1. Mo3CP2 (R32), boron incorporated on the carbon sublattice, 1 of 4 replaced: DFT (PBEsol) length of lattice vector a 5.402 angstrom, lattice constant c 9.192 angstrom, ⟨d_NN⟩ (dopant site, 6-fold coordination) 2.359 angstrom, change in cell volume per atom 0.562 %
2. Au4N3F3(100) slab (C2), film 9.0 angstroms in thickness: r2SCAN meta-GGA VBM depth below vacuum 6.18 eV
3. Ge2SbGaTe5 (P3m1), neutral germanium vacancy (site 2 of 2), 36 atoms per supercell: rev-vdW-DF2 mean radial displacement of the defect's first coordination shell (positive outward) -0.059 angstrom, largest displacement of a host atom 0.368 angstrom
4. WSSe (P-6m2), Sb substituting for W (next to 6 Se), 1 in 12: DFT (PBEsol) (remark: doubtful) net μ_spin per cell 0.184 μB, maximum local spin moment 0.063 μB